At the AM05 level, BaAgCuZn (space group R3m, rhombohedral) shows a volume of 23 Å³/atom.
At the DFT-HSE06 level, Au₂AgSn₂ (space group P-3m1, trigonal) shows a volume of 23 Å³/atom.
At the PET-OMAD-S (machine-learned potential) level, Mg₂Y₃In (space group P-3m1, trigonal) shows a volume of 26 Å³/atom.
At the r²SCAN+SOC level, V₂Pt₃Zn (space group P4/mmm, tetragonal) (uniaxially strained by -0.75% along [001]) shows a volume of 14 Å³/atom.
At the DFT-HSE06 level, Co₃GeAl₂ (space group P4/mmm, tetragonal) shows a volume of 12 Å³/atom.
At the PET-OMAD-S (machine-learned potential) level, Ti₃Ir₂Pt (space group P4/mmm, tetragonal) ((001) in-plane biaxial strain of +1.2%) shows a volume of 15 Å³/atom.
According to DFT-HSE06, In₂GaAlP₄ (space group R3m, rhombohedral) has a volume of 23 Å³/atom.
At the SevenNet-0 (machine-learned potential) level, Cu₄Ag₄Ge (space group I4/mmm, tetragonal) shows a volume of 15 Å³/atom.
At the optB88-vdW level, TaSi₂C₃ (space group P6₃mc, hexagonal) shows a volume of 12 Å³/atom.
At the r²SCAN+rVV10 level, WFe₄ (space group Fmmm, orthorhombic) shows a volume of 12 Å³/atom.
According to DFT-r2SCAN, TlMgRhI₆ (space group P312, trigonal) has a volume of 39 Å³/atom.
At the MACE-MPA-0+D3(BJ) (machine-learned potential) level, In₂Ga₂AlAs₄P (space group Cm, monoclinic) shows a volume of 24 Å³/atom.
According to DFT (LDA), Bi3AsSe6 (space group R3m) has a volume of 26 Å³/atom.
According to OFR2, Ca₂AgIn (space group P4/mmm, tetragonal) has a volume of 26 Å³/atom.
According to DFT-r2SCAN, CdNiOS (space group P4/nmm, tetragonal) has a volume of 15 Å³/atom.
At the DFT-r2SCAN level, RbCsI₂O₆ (space group Pm, monoclinic) shows a volume of 20 Å³/atom.